r2SCAN run on potassium tantalum oxide (R-3, no. 148) finished: G_Hill = 36.96 GPa, Hill-averaged Young's modulus = 96.76 GPa, relative energy vs. the Pm-3m polymorph = 53.54 meV atom⁻¹, νH = 0.309, longitudinal sound speed in the polycrystalline material = 4.790 km s⁻¹ [experiment: KTaO3 (Pm-3m): shear modulus 124 GPa, Young's modulus 316 GPa, Poisson's ratio 0.27]
PBEsol run on Ge₂LuO₇Sc (C2, no. 5) finished: G_Hill = 48.11 GPa, Hill-averaged Young's modulus = 129.3 GPa, νH = 0.344, longitudinal sound speed in the polycrystalline material = 6.013 km s⁻¹, transverse elastic wave velocity in the polycrystal = 2.932 km s⁻¹
PET-OMAD-S (machine-learned potential) run on InNY₃ (Pm-3m, no. 221) finished: G_Hill = 64.42 GPa, Hill-averaged Young's modulus = 155.2 GPa, elastic tensor component C11 = 170.3 GPa, elastic tensor component C12 = 45.98 GPa, elastic tensor component C44 = 65.97 GPa, max. Γ phonon freq. (computed cell) = 399.5 1/cm
PBEsol run on BaOSeZn (P3m1, no. 156) finished: G_Hill = 22.40 GPa, Hill-averaged Young's modulus = 59.48 GPa, elastic tensor component C11 = 100.9 GPa, elastic tensor component C12 = 46.97 GPa, elastic tensor component C13 = 39.85 GPa
N12 run on ordered CdI₁.₅Cl₁.₅ (C2, no. 5) finished: G_Hill = 1.37 GPa, Hill-averaged Young's modulus = 3.26 GPa, max. Γ phonon freq. (computed cell) = 265.1 1/cm, νH = 0.191, longitudinal sound speed in the polycrystalline material = 1.119 km s⁻¹, transverse elastic wave velocity in the polycrystal = 0.692 km s⁻¹
PET-OMat-S (machine-learned potential) run on ordered V₃Ge₀.₅Sn₀.₅ (Pm-3, no. 200) finished: G_Hill = 37.30 GPa, Hill-averaged Young's modulus = 103.4 GPa, elastic tensor component C11 = 201.6 GPa, elastic tensor component C12 = 126.6 GPa, elastic tensor component C44 = 37.16 GPa, νH = 0.386
PET-OMat-S (machine-learned potential) run on BiTaTi₂ (P4/mmm, no. 123) finished: G_Hill = 51.78 GPa, Hill-averaged Young's modulus = 135.4 GPa, elastic tensor component C11 = 181.1 GPa, elastic tensor component C12 = 104.4 GPa, elastic tensor component C13 = 75.78 GPa, elastic tensor component C33 = 184.2 GPa
PET-MAD-S 1.6 (machine-learned potential) run on CLa₂RhZn (P4/mmm, no. 123) finished: G_Hill = 32.91 GPa, Hill-averaged Young's modulus = 88.05 GPa, elastic tensor component C11 = 158.4 GPa, elastic tensor component C12 = 38.34 GPa, elastic tensor component C13 = 41.75 GPa, elastic tensor component C33 = 278.6 GPa